BiSeBr (#62) / PBEsol / average electron effective mass: 0.28 m_e
Hg2TeSe (P-4m2) / PBE / bulk modulus: 38 GPa
A-type Y2O3 (P-3m1), N substituting for O (6-fold site), 5.56% N / HSE06 / computed largest spacing between adjacent energy levels near the Fermi level: 2.594 eV / computed occupied-unoccupied gap: 2.042 eV / total magnetic moment per cell: 1 Bohr magnetons / maximum local spin moment: 0.555 Bohr magnetons [experiment: undoped Y2O3 (Ia-3): band gap = 5.6 eV (approximate value)]
Ta2NbVO10 (#6), N incorporated on the O sublattice (N_O) (site 9 of 10), x_N = 5% / PBEsol / total magnetic moment per cell: 1 Bohr magnetons / maximum local spin moment: 0.485 Bohr magnetons
ordered Si0.75Ge2.25N4 (#1) / RPBE / computed largest spacing between adjacent energy levels near the Fermi level: 2.748 eV / computed occupied-unoccupied gap: 2.748 eV
SiO2 (#4), neutral vacant Si site (VSi) (site 1 of 2), 36 atoms per supercell / AM05 / total magnetic moment per cell: 4 Bohr magnetons / maximum local spin moment: 0.918 Bohr magnetons
Pt3Se4Te2 (#156) / rev-vdW-DF2 / electronic DOS in a window of about ±0.2 eV centered on the Fermi energy: 0.347 states/eV per atom
PtSTe (#164) / r²SCAN+D3(BJ) / electronic DOS in a window of about ±0.4 eV centered on the Fermi energy: 0.387 states/eV per atom
Al5GaPN5 (#8) / SevenNet-l3i5 (machine-learned potential) / bulk modulus: 160 GPa
Hf3S5Se (R3), sheet, 3 layers / LDA / VBM depth below vacuum: 6.38 eV
SnGeSi2O8 (Cmmm), neutral Si vacancy, 24-atom cell / PBE / average displacement of first-nearest-neighbor atoms away from the defect site: 0.171 angstrom / largest displacement of a host atom: 0.308 angstrom
zinc-blende Si0.5Ge0.5 (#216) / PBEsol / Hill-averaged shear modulus GH: 57.17 GPa / E_Hill: 138.8 GPa / c11: 137.8 GPa / c12: 52.43 GPa / c44: 69.50 GPa
ordered Ge0.375Sn0.25Si0.375 (#8) / GFN1-xTB (tight binding) / Hill-averaged shear modulus GH: 30.06 GPa / E_Hill: 79.44 GPa / highest phonon frequency at q = 0 for the cell used in the calculation: 416.7 cm⁻¹ / ΔE_mix vs. Cm Ge3Si5 and Cm Ge3Sn5: 4.822 meV/atom
rhombohedral LiNbO3 (#161) / PBE / computed energy gap: 3.53 eV [experiment: band gap = 4.0 eV (approximate)]
rhombohedral ZnIn2S4 (#160), atomically thin sheet, layer number N = 1 / LDA (remark: doubtful) / vacuum work function: 4.62 eV
AuCu3-type YSn3, (111) surface, film thickness 5.4 Å / PW91 / vacuum work function: 3.99 eV
2H-BaMnO3 (#194), (11-20) surface, film thickness 5.8 Å / PBEsol (remark: not the ground state) / net magnetic moment μ: 0.60 μB/atom
RbMo3Te3 (#176) / PBEsol / a-axis lattice constant: 9.826 angstrom / cell parameter along the c axis: 4.570 angstrom [experiment: a = 9.812 Å]
ordered CdS0.6Se0.4 (#166) / r²SCAN+D4 / computed energy gap: 0.22 eV
PTaC2 (#160), (11-20) surface, film thickness 15.2 Å / PBEsol / vacuum work function: 3.71 eV
Y2TaNbO8 (C2), Ba substituting for Y (site 2 of 2), 1 in 4 / PBE (remark: doubtful) / total magnetic moment per cell: 0.998 Bohr magnetons
HfZrSe2Te2 (P-3m1), neutral Zr-on-Hf antisite, 24-atom cell, from the pure elements / optB88-vdW (remark: doubtful: it includes the strain energy of another functional's geometry) / formation energy E_f: -0.13 eV
Ba2NaOsO6 (#225), Cs incorporated on the Ba sublattice (CsBa), 1 out of 8 / vdW-DF-C09 (remark: doubtful) / electronic DOS in a window of about ±0.4 eV centered on the Fermi energy: 0.335 states/eV per atom / total magnetic moment per cell: 0.000 Bohr magnetons
ordered Mg0.5Cd0.5S (#160), (11-20) surface, film thickness 4.1 Å / PBEsol / electron affinity χ: 3.62 eV